First-principles data

| compound | symmetry | theory | largest atomic moment [μB] | magnetisation [T] | size of the spin polarisation at Fermi level [%] | lead of parallel spins over the best other order [meV per magnetic atom] |
|---|---|---|---|---|---|---|
| HfCo2Ge | Fm-3m, no. 225 | r2SCAN meta-GGA | 1.19 | 0.43 | 100 | 142 |
| MnTa3S6 | Cmc21 | r²SCAN+rVV10 | 4.03 | 0.00 | 0.00 | -6.3 |